DFT results

r²SCAN predicts that the (11-20) Ru2CoNi surface in P-6m2 (6.5 Å thick film) has a magnetization M of 0.8 Bohr magnetons per atom.
PBEsol predicts that the (001) CoNi2Se4 surface in C2/m (15.9 Å thick film) has a theoretical electronic band gap of 0.0 eV.
HSE06 predicts that a V_Sr⁰ center (site 1 of 2) in Sr4HfCoO8 in Cmmm (periodic cell with 28 atoms) has a theoretical largest energy gap near the Fermi level of 1.748 eV, a theoretical HOMO-LUMO gap of 1.748 eV, a cell spin magnetic moment of 4 Bohr magnetons and a largest on-site spin moment of 1.618 Bohr magnetons.
HSE06+D3(BJ) predicts that P substituting for S (site 1 of 4) in W3SnS4Se4 in Pm (1 in 8) has a ΔE_sub of 1.9 eV.
PBEsol predicts that CuNi5Se8 in F-43m has an enthalpy of formation of -0.3 eV per atom.
r²SCAN predicts that a Si_P center in ordered AlP0.5As0.5 in C2/m (1/12 substitution) has a lattice parameter a of 13.21 Å, a b-axis lattice constant of 3.689 Å, a unit cell dimension c of 6.397 Å, an average nearest-neighbor distance at the 6-coordinate dopant site of 2.574 Å and a volumetric strain based on volume per atom of 0.504 %.
PBEsol gives the (110) surface of Hf4CN3 in P4/mmm (6.8 Å film) a surface energy σ of 1.7 J/m2.
HSE06 gives the (10-10) surface of Ru5Ir in P-62m (16.2 Å film) an electronic density of states near the Fermi level (within about 0.2 eV) of 0.882 states/eV per atom.
PBEsol predicts that a neutral Hf vacancy (next to 12 Al, 1 Hf and 3 W) in Hf3WAl8 in Cm (36-atom cell) has an electronic density of states near the Fermi level (within about 0.4 eV) of 0.387 states/eV per atom.
r2SCAN-L predicts that a V_W⁰ center (next to 4 Mo and 4 W) in W2Mo in Cmmm (24-atom host supercell, W-rich regime) (remark: doubtful: it includes the strain energy of another functional's geometry) has a ΔE_f of 3.3 eV.
PBEsol+DMFT gives Co substituting for Ni (site 2 of 3) in PdNi6 in R-3m (16.7% Co) a largest persistent d-electron local moment in the paramagnet of 1.184 Bohr magnetons and a largest equal-time local magnetic moment of any d shell of 1.749 Bohr magnetons.
r2SCAN+rVV10 predicts that a Ge_In center in ordered In0.5Al0.5Sb in R3m (-1% (0001) biaxial strain ({111} of the parent cubic lattice), 1 out of 7 replaced) has a theoretical largest energy gap near the Fermi level of 0.560 eV and a theoretical HOMO-LUMO gap of 0.000 eV.